Within r2SCAN+rVV10, C18H18Eu2N2O22 (P-1) is found to have an electric field gradient (EFG) V_zz at nitrogen nuclei of -2.30 ×10²¹ V/m², an asymmetry parameter η of the N EFG tensor of 0.91, an abs(C_Q) for N of 1.14 MHz and a highest N NQR frequency of 1.11 MHz. hcp krypton (P6_3/mmc) was studied in r2SCAN+rVV10, where its E(VB) − E(VB−1) equals 0.00 eV.